DFT results

With PBEsol, we obtain for lead on the platinum site (Pb_Pt) in Pt₂B in P6₃/mmc (1 in every 16 substituted) a ΔE_sub of 1.41 eV.